Computed values

Task: estimate the r²SCAN+rVV10 result for a bilayer of BiTeI (Te-Bi-I from the bottom) sliding from AbC AbC to AbC BcA stacking (sites lettered from the bottom, anions in capitals) (remark: not checked against measurements).
Answer: magnitude of the dipole-induced potential step across an isolated BiTeI layer on this lattice 0.380 V, shift in the vacuum electrostatic potential step, Δ(V_above − V_below) 19.9 mV, 2D ferroelectric polarization (half the magnitude of the out-of-plane dipole change per area on switching) 0.088 pC/m, interlayer binding energy in AbC AbC stacking 13.80 meV/Å^2, sliding energy barrier from AbC AbC stacking 22.38 meV per unit cell and sliding barrier per unit area out of AbC AbC stacking 1.364 meV/Å^2

Task: estimate the LAK on r²SCAN geometries result for an O atom (bonded to 3 In; to 3 In and 1 Zn without the defect; 1.89 Å from the defect) at an O vacancy (charge +2; the missing O was bonded to 4 In; nearest metals In at 2.4 Å, In at 2.5 Å, In at 2.5 Å, In at 2.7 Å and Zn at 3.5 Å) in amorphous In-Zn oxide (In:Zn = 2:1) (remark: such values missed their lab check; a learned potential made the glass; the sign means little, as η is near 1).
Answer: ¹⁷O quadrupole coupling constant (C_Q) -4.43 MHz

Task: estimate the HSE06 result for the copper-sodium pair (CuZn–NaZn) in zinc(II) oxide (charge -1, spin 1/2, about Cs symmetry, nucleus: Zn with 4 O at 1.95 to 1.98 Å, 3.25 Å from the atom with the most spin, mean of 2 alike).
Answer: zinc-67 nuclear quadrupole coupling constant (NQCC) 2.51 MHz, electric field gradient asymmetry parameter 0.84 and net unpaired spin inside the atomic Voronoi polyhedron -0.001 electrons

Task: estimate the LDA result for wurtzite GaN with Sr on 25% of the cation sites and Si on 25% of the cation sites (stress-free, one quasi-random Ga24Sr12Si12N48 cell, uniform polarization reversal through the layered hexagonal structure) (remark: not checked against measurements).
Answer: transition-state energy for polarization switching, relative to the initial polar state 342.2 meV per formula unit, relative energy of the reversed state (initial state = 0, dopants not redistributed) 15.2 meV per formula unit and Ps along c (ΔP/2) 121.4 μC/cm2